At the HSE06 level, CdRuNiPb in F-43m shows a lowest optical phonon at the zone centre (negative if imaginary) of 118.8 cm⁻¹.